DFT results

compound	case	functional	energy of the S = 0 state relative to the S = 2 state [kJ/mol]	energy of the S = 1 state relative to the S = 2 state [kJ/mol]
gaseous Fe(tmeda)(hfac)2	from the crystal with space group P21/c, 4 formula units per primitive cell	r²SCAN on an unrelaxed geometry taken from a crystal	99	100